Simulation summary

At the r2SCAN level, the (100) surface plane of MnSeO<sub>3</sub> in Pnma (12.0 Å film) (remark: not the ground state) shows a net magnetic moment of 1.00 μB per atom. At the r2SCAN+D3(BJ)-ATM level, the (001) surface plane of Ru<sub>2</sub>Pt in Immm (16.5 Å film) (remark: doubtful: it includes the strain energy of another functional's geometry) shows a surface energy of 3.64 J/m². According to r2SCAN, the (0001) surface plane of hexagonal Y<sub>2</sub>O<sub>3</sub> in P-3m1 (5.8 Å film) has a computed smallest direct gap of 4.742 eV. Experimentally, bulk Y2O3 (Ia-3) has a band gap of 5.6 eV (approximate value). According to HSE06, ordered Mg<sub>0.5</sub>Zn<sub>0.5</sub>O in P-6m2 has a computed widest gap near the Fermi level of 2.958 eV and a computed gap between filled and empty levels of 2.958 eV. Experiment gives Mg0.5Zn0.5O (alloy) a band gap of 4.5 eV (film, metastable solid solution).